Compound & Symmetry & Method & Result \\
\hline
Mg10PtBi4 & I4/m & r²SCAN + spin-orbit coupling & spin splitting of the valence band 0.00 meV; linear spin-splitting coefficient for holes 0.00 eV Å; SOC-induced conduction-band spin splitting 0.00 meV; conduction-band spin-splitting constant α 0.00 eV Å \\
BiAuSnTe₃ & P2₁/m & r²SCAN + spin-orbit coupling & spin splitting of the valence band 0.00 meV; linear spin-splitting coefficient for holes 0.00 eV Å; SOC-induced conduction-band spin splitting 0.00 meV; conduction-band spin-splitting constant α 0.00 eV Å \\
PtN2S2 & C2/m & r²SCAN + spin-orbit coupling & spin splitting of the valence band 0.00 meV; linear spin-splitting coefficient for holes 0.00 eV Å; SOC-induced conduction-band spin splitting 0.00 meV; conduction-band spin-splitting constant α 0.00 eV Å \\
Na₂LaYS₄ & P2/m & r²SCAN + spin-orbit coupling & spin splitting of the valence band 0.00 meV; linear spin-splitting coefficient for holes 0.00 eV Å; SOC-induced conduction-band spin splitting 0.00 meV; conduction-band spin-splitting constant α 0.00 eV Å \\
InAl(BO3)2 & R-3 & r²SCAN + spin-orbit coupling & spin splitting of the valence band 0.00 meV; linear spin-splitting coefficient for holes 0.00 eV Å; SOC-induced conduction-band spin splitting 0.00 meV; conduction-band spin-splitting constant α 0.00 eV Å \\
Fr3K(TeO3)2 & P-3m1 & r²SCAN + spin-orbit coupling & spin splitting of the valence band 0.00 meV; linear spin-splitting coefficient for holes 0.00 eV Å; SOC-induced conduction-band spin splitting 0.00 meV; conduction-band spin-splitting constant α 0.00 eV Å \\
2H-stannic sulfide & P-3m1 & r²SCAN + spin-orbit coupling & spin splitting of the valence band 0.00 meV; linear spin-splitting coefficient for holes 0.00 eV Å; SOC-induced conduction-band spin splitting 0.00 meV; conduction-band spin-splitting constant α 0.00 eV Å \\
NaAuS₄O₁₄ & P2₁/c & r²SCAN + spin-orbit coupling & spin splitting of the valence band 0.00 meV; linear spin-splitting coefficient for holes 0.00 eV Å; SOC-induced conduction-band spin splitting 0.00 meV; conduction-band spin-splitting constant α 0.00 eV Å \\
Ca2AuP & Fm-3m & r²SCAN + spin-orbit coupling & spin splitting of the valence band 0.00 meV; linear spin-splitting coefficient for holes 0.00 eV Å; SOC-induced conduction-band spin splitting 0.00 meV; conduction-band spin-splitting constant α 0.00 eV Å \\
Rb₂SnW₃O₁₂ & C2 & r²SCAN + spin-orbit coupling & spin splitting of the valence band 3 meV; SOC-induced conduction-band spin splitting 180 meV \\
BaH₂I & Fmmm & r²SCAN + spin-orbit coupling & spin splitting of the valence band 0.00 meV; linear spin-splitting coefficient for holes 0.00 eV Å; SOC-induced conduction-band spin splitting 0.00 meV; conduction-band spin-splitting constant α 0.00 eV Å \\
C10H9NO6Zn & P-1 & r²SCAN + spin-orbit coupling & spin splitting of the valence band 0.00 meV; linear spin-splitting coefficient for holes 0.00 eV Å; SOC-induced conduction-band spin splitting 0.00 meV; conduction-band spin-splitting constant α 0.00 eV Å \\
Ca2BeGe2O7 & P-421m & r²SCAN + spin-orbit coupling & spin splitting of the valence band 1 meV; SOC-induced conduction-band spin splitting 0.00 meV \\
CsPbNbS₄ & P2₁/m & r²SCAN + spin-orbit coupling & spin splitting of the valence band 0.00 meV; linear spin-splitting coefficient for holes 0.00 eV Å; SOC-induced conduction-band spin splitting 0.00 meV; conduction-band spin-splitting constant α 0.00 eV Å \\
C12H13NO3RuSi & P-1 & r²SCAN + spin-orbit coupling & spin splitting of the valence band 0.00 meV; linear spin-splitting coefficient for holes 0.00 eV Å; SOC-induced conduction-band spin splitting 0.00 meV; conduction-band spin-splitting constant α 0.00 eV Å \\
C3H6N8O & P21/c & r²SCAN + spin-orbit coupling & spin splitting of the valence band 0.00 meV; linear spin-splitting coefficient for holes 0.00 eV Å; SOC-induced conduction-band spin splitting 0.00 meV; conduction-band spin-splitting constant α 0.00 eV Å \\